DFT results

compound; symmetry; system; theory; remark; energy of formation [eV]
Ti3W5; C2/m; neutral titanium-on-tungsten antisite (Ti(W)) (next to 4 Ti and 4 W), supercell size: 24 atoms, chemical potential limit: W-rich; r2SCAN meta-GGA; -; 0.28
CoGa2Al6; P31m; neutral gallium vacancy defect (Vac(Ga)), 54 atoms per supercell, pure elements as reference; r2SCAN+SOC; doubtful; 1.56
LiBaBi; P4/nmm; neutral Li vacancy, 24-atom cell, from the pure elements; r2SCAN meta-GGA; -; 1.44
ZrNbNO3; P21; neutral nitrogen vacancy defect (Vac(N)), 24 atoms per supercell, pure elements as reference; DFT (PBEsol); -; 2.99
Ba5Bi2O2; P4/mmm; neutral bismuth vacancy defect (Vac(Bi)) (12-fold site), 36 atoms per supercell, pure elements as reference; r2SCAN+rVV10; doubtful: it includes the strain energy of another functional's geometry; 3.85
In3GaAs3Sb; Amm2; neutral In vacancy (next to 4 As), 32-atom cell, from the pure elements; MACE-MPA-0 (machine-learned potential); -; 1.74
Mg4Au2Zn; R-3m; neutral magnesium vacancy defect (Vac(Mg)) (13-fold site), 28 atoms per supercell, pure elements as reference; r2SCAN+D3(BJ); -; 1.44
InAl5PAs5; P1; neutral arsenic vacancy defect (Vac(As)) (site 1 of 5), 36 atoms per supercell, pure elements as reference; DFT (PBEsol); -; 3.38
CrPd5Te; P4/mmm; neutral tellurium vacancy defect (Vac(Te)), 28 atoms per supercell, pure elements as reference; DFT (PBEsol); not the ground state; 2.68
Li5HF4; R-3m; neutral lithium vacancy defect (Vac(Li)) (site 2 of 3), 40 atoms per supercell, pure elements as reference; DFT (PBEsol); -; 3.86
Ti6Al7; R-3m; neutral titanium vacancy defect (Vac(Ti)) (16-fold site), supercell size: 52 atoms, chemical potential limit: Ti-rich; HSE06 hybrid DFT; doubtful: it includes the strain energy of another functional's geometry; 2.86
Ni5GaSe8; I-4m2; neutral nickel vacancy defect (Vac(Ni)) (6-fold site), 28 atoms per supercell, pure elements as reference; r2SCAN meta-GGA; -; 1.57